Simulation summary

formula; space group; system; method; remark; result
clean NiSi(010) (Pnma setting, b the shortest axis); -; "C atom (bonded to 3 H and N; one of 3 alike) of intact adsorbed AlH3(NMe3), coverage 0.89 per nm²"; r2SCAN on r2SCAN+rVV10 geometries; "the thin slab distorts; the surface is metastable, as it has a lower form; at best metastable, as a reacted form is lower"; "net Bader charge of the carbon atom in the ground state 0.21 e; initial-state C 1s CLS range over like atoms (max − min) 0.13 eV"
the reaction SiFI2* → SiI2* + F* on Si-terminated C49-TiSi2(021) (axes a < c < b); -; -; harmonic transition-state theory on r2SCAN+rVV10//rev-vdW-DF2; "the same calculation in rev-vdW-DF2 missed its lab check on barriers; the surface itself rearranges; only an estimate, as no saddle converged"; "log10 of the rate constant of the forward reaction in s⁻¹ at 200 °C 5.1; log10 of the rate constant of the forward reaction in s⁻¹ at 300 °C 6.5; log10 of the rate constant of the forward reaction in s⁻¹ at 400 °C 7.4"
(V, N)-codoped HfO₂ in the antipolar Pbca structure (6.25% cation and 3.12% anion substitution, respectively); -; stress-free, one quasi-random Hf30V2O62N2 cell; r2SCAN+rVV10; -; V per cation 32.58 Å^3
gaseous BeCl⁻; -; anion of: beryllium monochloride; ωB97M-V//ωB97X-D3(BJ); -; ground-state multiplicity 1
alpha-quartz silicon(IV) oxide; P3₂21; As–Mg defect pair (AsSi–MgSi), charge 0, spin 1/2, about C1 symmetry, nucleus: O with 1 Si at 1.61 Å and 1 Mg at 1.87 Å, 2.57 Å from the atom with the most spin; HSE06 hybrid DFT; HSE06, which gave the structure, may spread the hole too far; p-projected spin magnetization within the atom's PAW sphere 0.320 electrons
Fe(CO)₂⁻ formation by electron attachment to gas-phase FeH(CO)₂ with loss of a neutral hydrogen atom; -; -; PBE0-D3(BJ)//ωB97X-D3(BJ); "not checked against measurements; a ground state's spin is unsure"; reaction threshold energy from thermochemistry at 0 K 1.36 eV
ferroelectric lithium metatantalate; -; interstitial W (Wᵢ); HSE06 hybrid DFT; "a lower state may be missing; an unsure finite-size correction; the guest may have taken a host atom's site; this method missed its lab check on levels"; "0–0 transition energy for hole capture starting from charge state +5 3.08 eV; E_rel (h⁺ capture at q = +5) 1.22 eV; mean phonon energy ħω for hole capture at q = +5 76 meV; lower bound on the Huang–Rhys factor S for hole capture in charge state +5 16.0; classical barrier for nonradiative hole capture in charge state +5 0.70 eV; peak emission energy E_em for hole capture at charge +5 (if radiative) 1.86 eV"
Ce-substituted rutile TiO₂ (4 Ce_Ti per 8-f.u. cell); -; one quasi-random cell, stress-free, space group P1, the ideal rutile cell's axes a ≤ b, single domain at 0 K and fixed strain; DFT-LDA; "the same calculation in r2SCAN+rVV10 missed its lab check; the rutile cell is partly reconstructed; the cell is polar, so this may be a frozen ferroelectric's response; undoped rutile TiO2 comes out much too soft"; "large-signal permittivity along c over ±1 MV/cm 38.2; induced dipole moment per unit volume at 1 MV/cm along +c or −c, whichever is dielectrically stiffer 3.27 μC/cm2; energy storage density at 1 MV/cm in the stiffer direction along the c axis 1.63 J/cm³; field-induced polarisation along c at 1 MV/cm, softer sense 3.32 μC/cm2; energy storage density at 1 MV/cm in the softer direction along the c axis 1.66 J/cm³"
dissociative ionization of gaseous RuH₂F into RuH₂ + F⁺ + 2 e⁻ by electron impact; -; -; r2SCAN-D4//ωB97X-D3(BJ); "not checked against measurements; a species has a lower, rearranged form"; reaction threshold energy from thermochemistry at 0 K 21.88 eV
zinc-blende gallium monophosphide; F-43m; gallium–phosphorus divacancy (VGa–VP), charge -1, spin 1/2, about Cs symmetry, nucleus: P with 4 Ga at 2.33 to 2.38 Å, 2.33 Å from the atom with the most spin, mean of 2 alike; HSE06 hybrid DFT; "this charge is never the stable one; the isotropic part lacks core polarization"; "isotropic ³¹P hyperfine coupling constant 25.9 MHz; dipolar ³¹P hyperfine coupling T (A∥ = A_iso + 2T) 9.25 MHz"
missing O atom with F added, near the boundary of amorphous Al₂O₃ on amorphous InGaZn₄O₇; -; 0.2 Å into the amorphous Al2O3 from interface 1; HSE06 hybrid DFT; "one site in one model; a nearby site is lower; a lower state of another sort isn't counted; not checked against measurements"; binding energy of F relative to a free F atom (positive if bound), charge state +1 before and after binding 6.03 eV
single interstitial Be atom in a-SiO₂; -; charge +2, Fermi level at mid-gap, mean over cells' lowest sites; r2SCAN meta-GGA; "not checked against measurements; a learned potential made the glass"; "solution energy with bulk beryllium as the reference state 1.10 eV; dissolution energy with respect to a free Be atom -2.69 eV"
monoclinic ordered Ga₀.₁₂₅Al₀.₈₇₅N; Cm; Y substitutional on Ga (YGa), an ordered alloy; r2SCAN with HSE06 band edges + a polaron self-interaction correction; "less sure for a partly filled d or f shell; the host's gap may be too narrow"; "trap level E_t − E_v (0/+) 0.46 eV; donor ionization energy (0/+) 4.77 eV"
CH₃CH₂OH* + O* → CH₃CH₂O* + OH* step on the (110) surface of Mo; -; -; rev-vdW-DF2; this method missed its lab check; activation barrier from reactants adsorbed at infinite separation 0.15 eV
a Ga dangling bond (backed by two As and one O) near the interface of Al2O3 on Ga-terminated GaAs(001); -; 0.5 Å into the GaAs from interface 2, the lower cation-terminated (001) face of GaAs against Al2O3, total charge 0, reaction: Ga• + NH3 → Ga-NH2 + H; r2SCAN meta-GGA; "one path at one site in one model; the released atom ends up bonded, not free; only H's modes are counted; not checked against measurements"; "zero-point energy contribution to the forward reaction barrier for hydrogen (¹H) -0.204 eV; zero-point energy contribution to the forward reaction barrier for deuterium -0.144 eV; ΔE_ZPE,rev (H) -0.042 eV; zero-point contribution to the barrier of the back reaction with deuterium -0.030 eV; reaction ZPE change, products minus reactants, with ¹H -0.161 eV; ZPE correction to ΔE_rxn with D in place of H -0.114 eV"
H-covered (0001) surface of AlN; -; "reaction AlCl3(g) + H* → AlCl2* + HCl(g) (exchange with a surface group; the molecule's Cl atom bonds to the surface group's H atom, and the rest of the molecule stays on the surface) at a surface Al atom, H on three top atoms in four, 1.00 nm² cell"; r2SCAN+rVV10; -; "d(Cl–H) at the TS (bond formed) 1.45 Å; d(Al–H) at the TS (bond cleaved) 2.33 Å; d(Al–Cl) at the TS (bond cleaved) 2.49 Å; lower bound on the TS imaginary frequency 442 cm^-1"